- Ba<sub>2</sub>HfZrO<sub>6</sub> (space group P4/mmm, no. 123), -2.4% (001) biaxial strain, out-of-plane dimension fixed: GGA-PBEsol energy relative to the unstrained cell 24.30 meV/atom, mean in-plane stress, positive in tension -11.63 GPa
- Ga<sub>4</sub>PSb<sub>3</sub> (space group P-4m2, no. 115): r²SCAN volume 26.5 Å³/atom
- WRuN<sub>2</sub> (space group P3m1, no. 156): GGA-PBEsol density of states within about 0.2 eV of the Fermi level 0.563 states/eV per atom, mean Fermi velocity 3.758 10⁵ m/s, shear modulus (Hill average) 85.69 GPa, Young's modulus (Hill average) 234.2 GPa, elastic constant C11 386.0 GPa, elastic constant C12 169.4 GPa
- Ge<sub>3</sub>Ga<sub>3</sub>Sb<sub>3</sub>SeS<sub>2</sub> (space group P31m, no. 157), uniaxially strained by -2% along [11-20]: r2SCAN+D3(BJ) (remark: without LO-TO splitting) highest zone-center phonon frequency 306 cm-1
- K<sub>2</sub>Na<sub>2</sub>OSe (space group P4mm, no. 99), -1.6% (100) biaxial strain: DD-r2SCANH calculated smallest direct gap 4.220 eV
- HgPSeS<sub>2</sub> (space group C2/m, no. 12), in the unit cell of ZnPSeS<sub>2</sub>: PET-OMAD-S+D3(BJ) (machine-learned potential) lowest optical phonon at the zone centre (negative if imaginary) -35.80 cm⁻¹
- AgAl2S3I (space group Cm): HSE calculated band gap 2.89 eV
- RuRh (space group Pmma, no. 51): DFT-LDA volume 13.2 Å³/atom
- CuAu-I-type MnPd: optB88-vdW (remark: not the ground state) density of states within about 0.2 eV of the Fermi level 0.566 states/eV per atom, spin polarisation near the Fermi level -55.58 %, largest spin moment on one atom 3.883 μB; vs observed: MnPd (CuAuI type, P4/mmm): ordered moment 4.4 μB (for Mn, 298 K, neutron diffraction)
- KLi2P (space group Fm-3m): PBEsol+D3 formation energy -0.47 eV/atom
- SrHgSi (space group P6<sub>3</sub>/mmc, no. 194): GGA-PBEsol elastic constant C44 30.36 GPa, Poisson's ratio (Hill average) 0.234, longitudinal speed of sound in a polycrystal 3.753 km/s, transverse speed of sound in a polycrystal 2.210 km/s, elastic Debye temperature 248.1 K
- Ca<sub>2</sub>AlSi<sub>3</sub> (space group Imm2, no. 44): GGA-PBEsol bulk modulus 63 GPa
- CdI2-type SiS<sub>2</sub>, uniaxially strained by +0.5% along [11-20]: r2SCAN+D3(BJ) energy relative to the unstrained cell 0.268 meV/atom, uniaxial stress, positive in tension 1.017 GPa
- Y<sub>2</sub>GeC (space group R-3m, no. 166): PET-OMat-S (machine-learned potential) volume 20.8 Å³/atom
- Mn<sub>2</sub>PtGe (space group P4/mmm, no. 123), uniaxially strained by -3.6% along [100]: SevenNet-0 (machine-learned potential) energy relative to the unstrained cell 4.063 meV/atom, uniaxial stress, positive in tension -2.328 GPa
- NiAs-type MgSe (space group P6<sub>3</sub>/mmc, no. 194), -0.75% (0001) biaxial strain: r2SCAN+D3(BJ) energy relative to the unstrained cell 1.207 meV/atom, mean in-plane stress, positive in tension -1.267 GPa